DFT-r2SCAN predicts that Ti$_{3}$Tl in Pm$\bar{3}$n has a modulus of rigidity of 63 GPa and a tensile modulus of 159 GPa. DFT-r2SCAN gives half-Heusler YNiBi in F-43m a modulus of rigidity of 55 GPa and a tensile modulus of 136 GPa. DFT-r2SCAN predicts that tetragonal perovskite lead(II) titanate has a modulus of rigidity of 44 GPa and a tensile modulus of 110 GPa. Measurements on it find a Young's modulus of 81 GPa (298 K). DFT-r2SCAN gives half-Heusler BiPtSc a modulus of rigidity of 48 GPa and a tensile modulus of 126 GPa. DFT-r2SCAN gives Ge$_{2}$Nb$_{2}$V in P4/mbm a modulus of rigidity of 105 GPa and a tensile modulus of 262 GPa. r²SCAN+U gives InO$_{18}$V$_{7}$ in P1 a modulus of rigidity of 10 GPa and a tensile modulus of 25 GPa. DFT-r2SCAN predicts that CN$_{3}$Ti$_{4}$ in Pm$\bar{3}$m has a modulus of rigidity of 210 GPa and a tensile modulus of 507 GPa. r²SCAN+rVV10 predicts that DyS2 in P21/c has a modulus of rigidity of 53 GPa and a tensile modulus of 133 GPa. DFT-PBEsol gives Co3BeSi4 in P4/mmm a modulus of rigidity of 106 GPa and a tensile modulus of 268 GPa. DFT-r2SCAN predicts that Al$_{4}$C$_{5}$Sc$_{2}$ in R$\bar{3}$m has a modulus of rigidity of 84 GPa and a tensile modulus of 217 GPa. DFT-r2SCAN gives MgBe2Ti4N6 in R3m a modulus of rigidity of 187 GPa and a tensile modulus of 449 GPa. DFT-r2SCAN predicts that BeMgP$_{4}$Si$_{2}$ in I$\bar{4}$ has a modulus of rigidity of 52 GPa and a tensile modulus of 130 GPa. DFT-r2SCAN gives Ca$_{2}$P$_{6}$Pt$_{4}$Sr$_{3}$Zn$_{2}$ in P$\bar{3}$m1 a modulus of rigidity of 43 GPa and a tensile modulus of 110 GPa. DFT-PBEsol predicts that BaIn$_{2}$La$_{5}$ in P4/mmm has a modulus of rigidity of 20 GPa and a tensile modulus of 51 GPa. DFT-PBEsol predicts that K$_{2}$LiO$_{4}$V in P2$_{1}$/c has a modulus of rigidity of 12 GPa and a tensile modulus of 32 GPa. DFT-r2SCAN gives GaO$_{12}$Sc$_{3}$Zr$_{3}$ in R3 a modulus of rigidity of 87 GPa and a tensile modulus of 230 GPa.